compound & case & functional & remark & result \\
\hline
freestanding rutile-type TiO$_{2}$ (P42/mnm) nanosheet with (110) faces and a thickness of 6 cation layers & 1 Si (on Ti) per 38 Å² 2×1 cell, clean faces, dopants in the first cation layer & r²SCAN+rVV10 & not checked against measurements & solution energy (taking up α-cristobalite and giving off rutile TiO2) 0.942 eV per Si; change in E$_{vac}$(dopant side) − E$_{vac}$(far side) due to doping 0.10 eV \\
freestanding (010)-oriented HfO$_{2}$ thin film 6 cation layers thick, cut from the ferroelectric orthorhombic Pca2_1 phase & polar axis c, 2×1 cell, bare, doped with 1 Si for Hf per 53 Å² cell, dopants in the outermost cation layer at the face with the higher vacuum level before doping & PBEsol on r²SCAN+rVV10 geometries & not checked against measurements & ΔE$_{sol}$ (reactant α-cristobalite, product m-HfO$_{2}$) -0.322 eV per Si; vacuum-level shift on doping at the face where the level was initially higher minus that at the face where it was initially lower -0.15 eV \\